Calculated properties

At the DD-RSH-CAM with spin-orbit coupling level, Zn₃Te₂S (I4̄m2) shows a calculated E_g^dir − E_g (DD-RSH-CAM) of 0.00 eV.
According to DD-RSH-CAM with spin-orbit coupling, perovskite LuGaO₃ (Pnma) has a calculated E_g^dir − E_g (DD-RSH-CAM) of 0.00 eV.
At the DD-RSH-CAM with spin-orbit coupling level, Ba₃In₂P₄ (Pnnm) shows a calculated E_g^dir − E_g (DD-RSH-CAM) of 0.00 eV.
At the DD-RSH-CAM with spin-orbit coupling level, K2PdC2 (P-3m1) shows a calculated E_g^dir − E_g (DD-RSH-CAM) of 0.05 eV.
According to DD-RSH-CAM, CaBe2N2 (I4/mcm) has a calculated E_g^dir − E_g (DD-RSH-CAM) of 0.22 eV.
According to DD-RSH-CAM with spin-orbit coupling, defect chalcopyrite ZnGa₂Se₄ (I4̄) has a calculated E_g^dir − E_g (DD-RSH-CAM) of 0.00 eV.
According to DD-RSH-CAM with spin-orbit coupling, CaAg2GeS4 (Pmn21) has a calculated E_g^dir − E_g (DD-RSH-CAM) of 0.10 eV.
According to DD-RSH-CAM with spin-orbit coupling, Ra₂BaI₆ (P3̄m1) has a calculated E_g^dir − E_g (DD-RSH-CAM) of 0.00 eV.